{"compound": "amorphous indium gallium zinc oxide with an atomic ratio of In:Ga:Zn = 1:3:2", "system": "Ga atom (bonded to 4 O; 3.67 Å from the defect) at an O vacancy holding one H (charge +1; as H on metal; the missing O was bonded to 1 Ga and 3 Zn; nearest metals Zn at 1.9 Å, Zn at 1.9 Å, Ga at 2.4 Å, Zn at 3.0 Å and Ga at 3.4 Å)", "method": "HSE06 on r2SCAN geometries", "remark": "such values missed their lab check; a learned potential made the glass", "gallium-71 quadrupolar coupling C_Q [MHz]": -21.4}
{"compound": "amorphous indium gallium zinc oxide with an atomic ratio of In:Ga:Zn = 3:2:1", "system": "Ga atom (bonded to 5 O at 1.87 to 2.01 Å), defect-free, melt-quenched sample 5", "method": "r2SCAN with semicore states", "remark": "such values missed their lab check; a learned potential made the glass", "gallium-71 quadrupolar coupling C_Q [MHz]": -12.3}
{"compound": "amorphous indium gallium zinc oxide with an atomic ratio of In:Ga:Zn = 1:4:1", "system": "Ga atom (bonded to 4 O; 3.12 Å from the defect) at interstitial H (charge +1; as a hydroxyl; nearest metals Ga at 2.4 Å, Zn at 2.5 Å, Ga at 3.1 Å, Ga at 3.2 Å and Ga at 3.3 Å)", "method": "LAK on r2SCAN geometries", "remark": "such values missed their lab check; a learned potential made the glass; includes a lasting rearrangement of the glass", "gallium-71 quadrupolar coupling C_Q [MHz]": -18.2}
{"compound": "amorphous indium gallium zinc oxide with an atomic ratio of In:Ga:Zn = 4:2:3", "system": "Ga atom (bonded to 5 O; to 4 O without the defect; 3.51 Å from the defect) at an O vacancy (charge 0; the missing O was bonded to 2 In and 1 Zn; nearest metals In at 1.8 Å, Zn at 2.0 Å, In at 2.1 Å, In at 3.5 Å and Ga at 3.5 Å)", "method": "DFT (r2SCAN)", "remark": "such values missed their lab check; a learned potential made the glass", "gallium-71 quadrupolar coupling C_Q [MHz]": -17.4, "asymmetry parameter η of the electric field gradient tensor": 0.80}